ordered Sc₀.₇₅Al₀.₂₅N (R3̄m), (112̄0)-oriented surface, 7.7 Å thick; optB88-vdW (remark: doubtful: it includes the strain energy of another functional's geometry); specific surface energy 3.00 J/m^2
AuAg₂ (P3̄m1), (101̄1)-oriented surface, 7.2 Å thick; DFT-PBEsol; specific surface energy 1.22 J/m^2